DFT results

[DFT-PBEsol] Ta₈W₆Mo₂PtC₈N₇ (P6̄m2, no. 187): shear modulus = 241 GPa, Young's modulus of elasticity = 592 GPa
[DFT-r2SCAN] MnSi₂ (I4/mmm, no. 139): shear modulus = 140 GPa, Young's modulus of elasticity = 331 GPa
[DFT-r2SCAN] Ti₃H (P3̄m1, no. 164): shear modulus = 45 GPa, Young's modulus of elasticity = 119 GPa
[r2SCAN+rVV10] Ba₂PdH₄ (Pnma, no. 62): shear modulus = 25 GPa, Young's modulus of elasticity = 62 GPa
[DFT-r2SCAN] Cs₃TiS₃ (P1̄, no. 2): shear modulus = 6 GPa, Young's modulus of elasticity = 15 GPa
[DFT-r2SCAN] RbTlCuNbOTe3 (P21/c): shear modulus = 6 GPa, Young's modulus of elasticity = 15 GPa
[DFT-r2SCAN] YAlTe (P-3m1): shear modulus = 12 GPa, Young's modulus of elasticity = 31 GPa
[DFT-r2SCAN] Ac₂O₂S (P3̄m1, no. 164): shear modulus = 48 GPa, Young's modulus of elasticity = 122 GPa
[r2SCAN+U] MgFeO₂ (P2₁/c, no. 14): shear modulus = 97 GPa, Young's modulus of elasticity = 244 GPa
[DFT-r2SCAN] GeO2 (I41/amd): shear modulus = 100 GPa, Young's modulus of elasticity = 257 GPa [measured: GeO2 (amorphous): shear modulus 18 GPa; GeO2 (amorphous, vitreous): Young's modulus 45 GPa (77 K)]
[DFT-r2SCAN] Ti₂Ir₂PtZn (C2/m, no. 12): shear modulus = 102 GPa, Young's modulus of elasticity = 267 GPa
[r2SCAN+rVV10] RbY2AgSe4 (Cmcm): shear modulus = 25 GPa, Young's modulus of elasticity = 63 GPa
[DFT (LDA)] Ti2BC (Cmcm): shear modulus = 177 GPa, Young's modulus of elasticity = 427 GPa
[DFT-r2SCAN] KNb₄O₄N (P4/mmm, no. 123): shear modulus = 95 GPa, Young's modulus of elasticity = 224 GPa
[DFT-r2SCAN] Al₃O₄(OH) (C2, no. 5): shear modulus = 151 GPa, Young's modulus of elasticity = 366 GPa
[DFT-r2SCAN] NiSiO₃ (R3̄, no. 148): shear modulus = 130 GPa, Young's modulus of elasticity = 331 GPa